Computed values

Calculations on HCN adsorbed on the Al/Rh-terminated RhAl(110) surface with rev-vdW-DF2 yield a shortest C–Rh bond length between adsorbate and surface of 2.18 Å, a shortest C–Al bond length between adsorbate and surface of 2.40 Å, a shortest N–Al bond length between adsorbate and surface of 1.90 Å, a shortest N–Rh bond length between adsorbate and surface of 2.23 Å, a C-H bond length of the adsorbed species of 1.10 Å and a C-N bond length of the adsorbed species of 1.29 Å.
With HSE06, we obtain for Sc incorporated on the Hf sublattice (ScHf) in monoclinic HfO2 (in the q = -1 charge state) a Sc–O distance (5th nearest O atom) of 2.21 Å, a bond-stretching force constant k between Sc and its 5th closest O atom of 1.0 eV/Å², a Sc–O distance (6th nearest O atom) of 2.26 Å, a bond-stretching force constant k between Sc and its 6th closest O atom of -0.7 eV/Å², a Sc–O distance (7th nearest O atom) of 2.31 Å and a bond-stretching force constant k between Sc and its 7th closest O atom of -0.7 eV/Å².
With ωB97X-D3(BJ), we obtain for gaseous Ti(NMe2)2(OH)2⁺ (doublet, cation of: bis(dimethylamido)dihydroxotitanium) a distance from the Ti centre to the nearest ligand N atom of 1.870 Å, a longest center-to-ligand Ti–N distance of 2.007 Å, a distance from the titanium centre to a ligand oxygen atom of 1.770 Å, a N–Ti–N interatomic angle of 93 degrees, a smallest angle subtended at titanium by its nitrogen and oxygen neighbours of 107 degrees and a max. bond angle N-Ti-O of 111 degrees.
Calculations on RuBr(CO)4⁺ formation from gas-phase RuBr2(CO)4 (e⁻ + RuBr2(CO)4 → RuBr(CO)4⁺ + Br + 2e⁻) with B2GP-PLYP-D3(BJ)//ωB97X-D3(BJ) (remark: not checked against measurements) yield a 0 K thermochemical limit for the reaction of 10.28 eV.